orthorhombic silver(I) nitrate (Ama2) by r2SCAN -> formation energy from the elements -0.28 eV/atom; vs expt.: AgNO3 (Pbca): formation enthalpy -123.1 kJ/mol (298 K)
monoclinic silver selenide AgSe5 (C2) by r2SCAN -> formation energy from the elements 0.01 eV/atom
tetragonal lithium cobalt arsenide LiCo2As2 (I4/mmm) by r2SCAN -> formation energy from the elements -0.29 eV/atom
rhombohedral aluminum oxide hydroxide (R3m), spin polarization neglected by r²SCAN+rVV10 -> formation energy from the elements -2.52 eV/atom; vs expt.: Al2O3(H2O) (boehmite, Cmcm): formation enthalpy -1974.8 kJ/mol (298 K)
BiHf2O3F5 (Cm) by HSE06 -> formation energy from the elements -3.12 eV/atom
monoclinic Nb2O3I4 (P21/m) by r²SCAN+rVV10 -> formation energy from the elements -1.64 eV/atom
orthorhombic beryllium boride Be7B11 (C222) by PBE -> formation energy from the elements -0.03 eV/atom
orthorhombic calcium cyanamide (Pnnm) by r2SCAN -> formation energy from the elements -1.00 eV/atom; vs expt.: CaCN2 (R-3m): formation enthalpy -85 kcal/mol, or -0.921 eV/atom (298 K)
Ti3ZnGa3Al3 (Amm2) by r2SCAN -> formation energy from the elements -0.45 eV/atom
orthorhombic SbBr2F (Pnma) by r²SCAN+D4 -> formation energy from the elements -1.26 eV/atom
BiUTaO6 (Pc) by r2SCAN -> formation energy from the elements -2.79 eV/atom
Sr2BiFeO6 (P21/c) by r²SCAN+U -> formation energy from the elements -2.19 eV/atom